Simulation summary

Within LDA on r²SCAN+rVV10 geometries, a free-standing (101) film of 6 cation layers cut from tetragonal (P42/nmc) Hf0.5Zr0.5O2 (indexed on a 3.6 × 3.6 × 5.2 Å cell, Hf and Zr in alternate planes, bare, doped with 2 Sm for Hf and 1 O vacancy per 45 Å² cell, dopants in the outermost cation layer) (remark: not checked against measurements; the doped film is only metastable) is found to have a solution energy (taking up bixbyite Sm2O3 and giving off monoclinic HfO2) of -1.063 eV per Sm and a change on doping in the vacuum-level step (face near the dopants minus far face) of -0.23 eV.